Computed values

According to HISS, a Si dangling bond (backed by one Ge, one O and one Si) with added OH near the interface of SiO2 on Si0.5Ge0.5(001) strained to Si (in the Si0.5Ge0.5, 0.7 Å away from interface 2) (remark: one site in one model; shallow levels aren't counted; a lower structure may be missing) has a stable charge state across the Si0.5Ge0.5 band gap of 0.00 e. According to LDA on rescaled PBEsol geometries, the close-packed A-step edge (square microfacet) on the (111) face of cubic Ni [Fm-3m] (no reconstruction, monolayer-high, from the (335) vicinal surface with 7.8 Å wide terraces) (remark: the same calculation in r2SCAN+rVV10 missed its lab check) has a formation energy per step-edge period of 468 meV and a step formation energy β per unit length of 193.4 meV/Å. At the rev-vdW-DF2//r2SCAN+rVV10 level, the removal of one surface atom as Si(g) on initially bare Si(100), with buckled dimers (p(2×2)), after adsorbing 6.8 N per nm² (1.18 nm² cell) (remark: not checked against measurements; a rebuilt layer, which a real surface needn't reach; an upper bound) shows an E_removal (easiest site found, any ligands from the surface) of 4.82 eV. At the rev-vdW-DF2//r2SCAN+rVV10 level, the reaction O-SbCl2* + Te(SiMe3)2 → O-SbCl(Te(SiMe3))* + SiMe3Cl (ligand swap with a co-reactant; following O-H* + SbCl3 → O-SbCl2* + HCl; the grafted Sb is bonded to one O of the surface) on α-cristobalite SiO2(101) surface with a single-silanol density of 4.9 nm⁻² (1.63 nm² slab cell) (remark: not checked against measurements) shows a reactant adsorption energy (negative if bound) of -0.94 eV, an energy of reaction between isolated reactants and isolated products of -0.42 eV, a reaction energy at the most stable site found, from separated reactants to separated products of -0.76 eV, an E_rxn with the gaseous product still adsorbed, relative to the separated reactants of -1.11 eV and an E_des of the gaseous product of 0.69 eV. According to GGA-PBEsol, a tantalum adatom on ruthenium (10-10) has a nearest-neighbor Ru distance at the lowest-energy site of 2.45 Å, a Δz from the clean surface's topmost atom, at the most stable binding site of 1.38 Å, a Bader charge q in the most favorable site of 0.86 e and an abs(ms) of the adatom from Hirshfeld partitioning, lowest-energy adsorption site of 0.00 Bohr magnetons. At the PBEsol ΔSCF on r2SCAN+rVV10 geometries level, a surface Si atom (bonded to 3 Ge, and to Ru of the adsorbate; 0.4 Å below the adsorbate-free surface's top heavy atom) beside intact adsorbed RuCp2 on bare Si0.5Ge0.5(100), with buckled dimers (p(2×2)) (coverage 0.82 per nm²) (remark: its lab check passed, but had no case like this; one random arrangement of the alloy; partly dissociated, with a bond stretched by over 18%) shows a Si 2p3/2 core-level binding energy (CLBE, from the surface's pre-adsorption vacuum level, aligned to one measured peak) of 104.27 eV and a Si 2p3/2 BE shift from the substrate signal of -0.02 eV. At the r2SCAN+rVV10 level, a top Al atom (originally bonded to 5 F) carrying 3 C2H5 (the surface has 3 F fewer) on α-AlF3(11-20) (1.39 nm² cell) (remark: a state may be metastable) shows a QTAIM charge of the Al atom of 2.40 e, a total Bader charge of the ligands of -2.20 e, a displacement of the Al atom away from the surface of 0.96 Å, a length of the shortest bond between Al and a surface atom of 1.82 Å and a CN of Al to the surface (remaining bonds, excluding ligands) of 1. At the r2SCAN on HSE06 geometries level, the (Be_Al + B_Al) complex in aluminum nitride AlN (charge 0, spin 1/2, about C1 symmetry, nucleus: N with 1 B at 1.60 Å and 2 Al at 1.95 to 1.96 Å, with the most spin) shows a ¹⁴N NQCC of 4.77 MHz and a spin-up minus spin-down electron count in the atom's Voronoi cell of 0.772 electrons. According to r2SCAN+rVV10, a single Ti adatom on a WSe2 monolayer (remark: this method missed its lab check on metal adatoms) has a ΔE_ads from the free atom (negative = exothermic) of -1.541 eV. According to r2SCAN+rVV10, an N atom (in C12H29N3Ta; bonded to 2 C and Ta, and to Zr of the surface) of the adsorbed product of the step O-H* + Ta(NtBu)(NEt2)3 → O-Ta(NtBu)(NEt2)2* + HNEt2 on hydroxylated m-ZrO2(001) slab with 7.5 bridge-bonded OH per nm² of surface (coverage 0.93 × 10¹⁴ cm⁻²) (remark: the product may have lower forms) has a shortest N–C bond length of 1.47 Å, a longest N-C bond distance of 1.49 Å, a N–Ta bond length of 2.13 Å, a nitrogen–zirconium bond distance to the surface of 2.63 Å and a perpendicular height above the outermost heavy atom of the adsorbate-free substrate of 1.5 Å. According to HSE06, B on As's site in luzonite Ga3AlAs4 [P-43m] (an ordered alloy) has a dNN(B–Ga) at q = -1 of 2.10 Å, a Δr(B) from the lattice site, q = -1 of 0.08 Å, a dNN(B–Ga) at q = -2 of 2.08 Å and a Δr(B) from the lattice site, q = -2 of 0.03 Å. At the BEEF-vdW on rescaled rev-vdW-DF2 geometries level, the TiSi(210) slab with one H atom substituted at the Ti site 0.4 Å below its Si/Ti-terminated surface (axes b < c < a, H sits at the side of the vacancy, whose formation is included) (remark: the same calculation in rev-vdW-DF2 missed its lab check on pure metals) shows a substitutional energy of H in place of Ti (H from ½ H2 gas, Ti to bulk Ti) of 2.11 eV and an impurity segregation energy, E(this site) − E(same site type 5.1 Å deep) of -1.33 eV.